- ordered In0.5Al0.5Se (C2/c, monoclinic): PBEsol VRH shear modulus G 13.09 GPa, Young's modulus (Voigt–Reuss–Hill average) 32.96 GPa, highest zone-center phonon frequency of the computed cell 405.6 cm⁻¹, Poisson's ratio (Voigt–Reuss–Hill average) 0.259, longitudinal sound speed in the polycrystalline material 2.853 km/s, transverse acoustic velocity vT in polycrystalline form 1.627 km/s